Q: What does r2SCAN+rVV10 give for Ag1 Ba1 Se3 Y1 in Cmcm?
A: The ρ is 5.92 g/cm^3, the energy above the convex hull of competing phases is -22 meV/atom and the atomization energy per atom is 4.79 eV/atom.

Task: estimate the a calculation of effective masses (r2SCAN on HSE06's structure, without spin-orbit coupling) result for chalcopyrite CuGaSe2.
Answer: energy separation between the VBM and the opposite-spin valence band edge 0.00 eV and r2SCAN mean effective mass m* of the heavier carrier type 0.66 m0

Q: What does r2SCAN+rVV10 give for BeGa2I4 in P1?
A: The formation energy is -0.4 eV/atom.

Q: What does r2SCAN+rVV10 give for Cu1 Rb3 Si4 in Pmmn?
A: The magnetic moment is 0.0 μB/atom.